Calculated properties

Calculations on the La-Rh-Pt-Sn compound La$_3$RhPt$_2$Sn$_3$ (space group P$\bar{6}$2m) with DFT-r2SCAN yield a states at Fermi level with spin-orbit coupling of 0.30 per eV per atom. Calculations on NiPtRhO6 (space group P-31c) with r2SCAN+U yield a states at Fermi level with spin-orbit coupling of 0.37 per eV per atom. Calculations on La3Sb2As (space group Immm) with r2SCAN+rVV10 yield a states at Fermi level with spin-orbit coupling of 0.09 per eV per atom. Calculations on the Ga-Sn compound Ga$_7$Sn$_6$ (space group R$\bar{3}$m) with DFT-r2SCAN yield a states at Fermi level with spin-orbit coupling of 0.39 per eV per atom. With DFT-r2SCAN, we obtain for La$_2$RhAu$_3$Ge$_4$ (lanthanum rhodium gold germanide) (space group P$\bar{4}$m2) a states at Fermi level with spin-orbit coupling of 0.53 per eV per atom. With DFT-r2SCAN, we obtain for the Ba-Rh-Pd-Pt compound Ba$_8$RhPdPt$_2$ (space group Cmmm) a states at Fermi level with spin-orbit coupling of 0.44 per eV per atom. With DFT-r2SCAN, we obtain for Ti$_2$Ni$_2$Ir$_2$ZnAl (space group P$\bar{4}$m2) a states at Fermi level with spin-orbit coupling of 0.49 per eV per atom and a cohesive energy with spin-orbit coupling of 5.26 eV/atom. With r2SCAN+rVV10, we obtain for MnTe3 (space group P21/c) a states at Fermi level with spin-orbit coupling of 0.28 per eV per atom. Calculations on HgZrS$_2$ (mercury zirconium sulfide) (space group P2/m) with r2SCAN+rVV10 yield a states at Fermi level with spin-orbit coupling of 0.22 per eV per atom. Calculations on Ba$_5$Sn$_2$As (barium tin arsenide) (space group I4/mcm) with DFT-r2SCAN yield a states at Fermi level with spin-orbit coupling of 0.04 per eV per atom. Calculations on the Hf-Cr-In compound Hf$_6$CrIn$_2$ (space group P$\bar{6}$2m) with DFT-r2SCAN yield a states at Fermi level with spin-orbit coupling of 0.82 per eV per atom. Calculations on the Ca-Zn-Sn compound Ca$_2$ZnSn (space group Amm2) with DFT-r2SCAN yield a states at Fermi level with spin-orbit coupling of 0.50 per eV per atom. With r2SCAN+rVV10, we obtain for CsGdAuTe$_3$ (cesium gadolinium gold telluride) (space group Cmcm) a states at Fermi level with spin-orbit coupling of 0.45 per eV per atom. Calculations on the Hf-Ti-Au compound Hf$_2$TiAu (space group P4/mmm) with DFT-r2SCAN yield a states at Fermi level with spin-orbit coupling of 0.86 per eV per atom. With DFT-r2SCAN, we obtain for the Co-Pd-Pt compound CoPdPt$_3$ (space group C2/m) a states at Fermi level with spin-orbit coupling of 0.97 per eV per atom. Calculations on the Ra-Au compound Ra$_4$Au (space group Pm$\bar{3}$m) with DFT-r2SCAN yield a states at Fermi level with spin-orbit coupling of 0.45 per eV per atom. Calculations on the Sr-Pt-Ag compound SrPt$_4$Ag (space group F$\bar{4}$3m) with DFT-r2SCAN yield a states at Fermi level with spin-orbit coupling of 0.41 per eV per atom. Calculations on the Ca-Au-Zn-In compound CaAu$_2$Zn$_2$In (space group P$\bar{3}$m1) with DFT-r2SCAN yield a states at Fermi level with spin-orbit coupling of 0.32 per eV per atom. Calculations on the Nb-Pd-Pt compound NbPdPt (space group Pmmm) with DFT-r2SCAN yield a states at Fermi level with spin-orbit coupling of 0.59 per eV per atom. Calculations on the Sc-Fe-Sn compound Sc$_2$FeSn$_2$ (space group C2/m) with DFT-r2SCAN yield a states at Fermi level with spin-orbit coupling of 0.49 per eV per atom. With DFT-r2SCAN, we obtain for Ti$_2$WP$_2$ (titanium tungsten phosphide) (space group P4/mbm) a states at Fermi level with spin-orbit coupling of 0.51 per eV per atom and a cohesive energy with spin-orbit coupling of 5.65 eV/atom. With r2SCAN+rVV10, we obtain for KHf$_2$Te$_4$ (potassium hafnium telluride) (space group C2/m) a states at Fermi level with spin-orbit coupling of 0.37 per eV per atom. Calculations on the Rh-Ir compound Rh$_5$Ir (space group Cmmm) with DFT-r2SCAN yield a states at Fermi level with spin-orbit coupling of 1.12 per eV per atom and a cohesive energy with spin-orbit coupling of 5.46 eV/atom. With DFT-r2SCAN, we obtain for the Ru-Ta-Sn compound Ru$_2$TaSn (space group I4/mmm) a states at Fermi level with spin-orbit coupling of 0.37 per eV per atom. Calculations on the Y-Cu-Au compound Y$_3$Cu$_2$Au$_4$ (space group C2/m) with DFT-r2SCAN yield a states at Fermi level with spin-orbit coupling of 0.53 per eV per atom. With DFT-r2SCAN, we obtain for the Y-Ag-Au compound Y$_2$AgAu (space group P4/mmm) a states at Fermi level with spin-orbit coupling of 0.53 per eV per atom. With DFT-r2SCAN, we obtain for Pd$_4$BiSb (palladium bismuth antimonide) (space group C2/m) a states at Fermi level with spin-orbit coupling of 0.39 per eV per atom. Calculations on the Nb-Cr-Pt compound NbCrPt$_6$ (space group P4/mmm) with DFT-r2SCAN yield a states at Fermi level with spin-orbit coupling of 0.67 per eV per atom and a cohesive energy with spin-orbit coupling of 5.61 eV/atom. Calculations on the Ba-Ca-Sn compound BaCaSn$_3$ (space group Cmcm) with DFT-r2SCAN yield a states at Fermi level with spin-orbit coupling of 0.32 per eV per atom. With r2SCAN+rVV10, we obtain for Y$_4$Bi$_2$SbSe (space group P2/m) a states at Fermi level with spin-orbit coupling of 0.27 per eV per atom. Calculations on Tl$_3$Mn$_2$SbSe$_6$ (space group C2/m) with r2SCAN+rVV10 yield a states at Fermi level with spin-orbit coupling of 0.33 per eV per atom. Calculations on Ba3Pb2BiO9 (space group P-1) with DFT-r2SCAN yield a states at Fermi level with spin-orbit coupling of 0.07 per eV per atom.